First-principles data

| Formula | Space group | Case | Functional | Remark | Result |
|---|---|---|---|---|---|
| YScGaN₃ | P3m1 | on the lattice of YScInN3 | PBEsol | - | mean NN distance 2.300 angstrom; ⟨d_NN⟩ (Ga site, 6-fold coordination) 2.273 angstrom |
| AgSn2 | Fm-3m | on the lattice of PtSn2 | PBEsol | - | mean NN distance 2.796 angstrom; ⟨d_NN⟩ (Ag site, 8-fold coordination) 2.796 angstrom |
| ScRu | Pm-3m | on the lattice of ScAg | PBEsol | - | mean NN distance 2.930 angstrom; ⟨d_NN⟩ (Ru site, 8-fold coordination) 2.930 angstrom |
| TiSiC₂ | P3m1 | +2% uniaxial strain along [0001], other dimensions held | PBEsol | - | mean NN distance 1.925 angstrom; d_min(Ti–first shell) 1.974 angstrom; largest Ti–ligand distance in the first coordination shell 2.123 angstrom |
| PdBe | Pm3̄m | on the lattice of PdCu | PBEsol | - | mean NN distance 2.565 angstrom; ⟨d_NN⟩ (Be site, 8-fold coordination) 2.565 angstrom |
| MgGeO₂ | R3̄m | on the lattice of MgGeN2 | r2SCAN | - | mean NN distance 2.058 angstrom; ⟨d_NN⟩ (O site, 6-fold coordination) 2.117 angstrom |
| CuPd | Pm3̄m | on the lattice of BePd | PBEsol | - | mean NN distance 2.423 angstrom; ⟨d_NN⟩ (Cu site, 8-fold coordination) 2.423 angstrom |
| zinc-blende ZnO | - | +1.5% biaxial strain in the (001) plane, other dimensions held | PBEsol | - | mean NN distance 1.994 angstrom; d_min(O–first shell) 1.994 angstrom; largest O–ligand distance in the first coordination shell 1.994 angstrom |
| antiperovskite Sr₃NSb | - | on the lattice of Sr3NBi | PBEsol | - | mean NN distance 2.804 angstrom; ⟨d_NN⟩ (Sb site, 12-fold coordination) 3.663 angstrom |
| AlB2-type yttrium diboride | - | +2% uniaxial strain along [11-20], other dimensions held | PBEsol | - | mean NN distance 2.150 angstrom; d_min(B–first shell) 1.878 angstrom; largest B–ligand distance in the first coordination shell 1.924 angstrom |
| rock-salt NaCl | Fm-3m | +1.5% biaxial strain in the (001) plane, other dimensions held | PBEsol | - | mean NN distance 2.794 angstrom; d_min(Cl–first shell) 2.794 angstrom; largest Cl–ligand distance in the first coordination shell 2.836 angstrom |
| ScAl3N4 | P3m1 | on the lattice of GaAl3N4 | PBEsol | - | mean NN distance 1.882 angstrom; ⟨d_NN⟩ (Sc site, 4-fold coordination) 2.000 angstrom |
| YTe (yttrium monotelluride) | P6̄m2 | on the lattice of ZrTe | PBEsol | - | mean NN distance 2.894 angstrom; ⟨d_NN⟩ (Y site, 6-fold coordination) 2.894 angstrom |
| MoZr₃N₄ | P6̄m2 | on the lattice of HfZr3N4 | PBEsol | - | mean NN distance 2.250 angstrom; ⟨d_NN⟩ (Mo site, 6-fold coordination) 2.217 angstrom |
| MoB (molybdenum monoboride) | Cmcm | on the lattice of NbB | PBEsol | - | mean NN distance 2.135 angstrom; ⟨d_NN⟩ (Mo site, 7-fold coordination) 2.419 angstrom |
| AlB2-type vanadium diboride | - | +2.25% shear strain between [0001] and [11-20] | PBEsol | - | mean NN distance 1.900 angstrom; d_min(V–first shell) 2.257 angstrom; largest V–ligand distance in the first coordination shell 2.301 angstrom |
| Pt₃Zn | Pm3̄m | on the lattice of Pt3Sn | PBEsol | - | mean NN distance 2.833 angstrom; ⟨d_NN⟩ (Zn site, 12-fold coordination) 2.833 angstrom |
| K₃Ba | Fm3̄m | - | PBEsol | doubtful | mean NN distance 4.452 angstrom; lattice parameter along the a axis 10.28 angstrom; mean nearest-neighbour (NN) distance of potassium for a coordination number of 8 4.452 angstrom; mean nearest-neighbour (NN) distance of barium for a coordination number of 8 4.452 angstrom |
| ZnS (zinc sulfide) | F4̄3m | on the lattice of ZnSe | PBEsol | - | mean NN distance 2.438 angstrom; ⟨d_NN⟩ (S site, 4-fold coordination) 2.438 angstrom |
| layered α-lithium aluminate | - | +3.38% shear strain between [0001] and [1-100] | PBEsol | - | mean NN distance 1.944 angstrom; d_min(Li–first shell) 2.048 angstrom; largest Li–ligand distance in the first coordination shell 2.132 angstrom |
| LaGaO₃ (lanthanum gallate) | R3̄c | on the lattice of LaAlO3 | PBEsol | - | mean NN distance 2.005 angstrom; ⟨d_NN⟩ (Ga site, 6-fold coordination) 1.915 angstrom |
| rock-salt potassium fluoride | - | +3% biaxial strain in the (001) plane, other dimensions held | PBEsol | - | mean NN distance 2.655 angstrom; d_min(F–first shell) 2.655 angstrom; largest F–ligand distance in the first coordination shell 2.734 angstrom |
| TiNb₂N₃ | P6̄m2 | on the lattice of TiW2N3 | PBEsol | - | mean NN distance 2.151 angstrom; ⟨d_NN⟩ (Nb site, 6-fold coordination) 2.175 angstrom |
| NbCo₂Al | P4/mmm | on the lattice of NbRu2Al | PBEsol | - | mean NN distance 2.650 angstrom; ⟨d_NN⟩ (Co site, 14-fold coordination) 2.829 angstrom |